Computed values

1. Rh (Fm-3m), substitutional Co solute on the Rh site at a coherent (111) twin boundary: r2SCAN meta-GGA (remark: this method missed its lab check) change in fault energy per 1% of sites, estimated for a dilute random solid solution -4.0 mJ/m²
2. the reaction 2 Ni(CH2CHCH2)2(g) + 6 Al(CH3)2Cl(g) → Ni2Al3(s) + 3 Al(CH3)Cl2(g) + 21/2 C2H2(g) + 13 H2(g): optB88-vdW//rev-vdW-DF2 (remark: this method missed its lab check, putting depositions too far uphill) ΔE_el for the reaction 23.84 eV, Gibbs reaction energy at 200 °C, all gases at 1 bar each 10.05 eV, Gibbs reaction energy at 300 °C, all gases at 1 bar each 7.78 eV, Gibbs reaction energy at 400 °C, all gases at 1 bar each 5.47 eV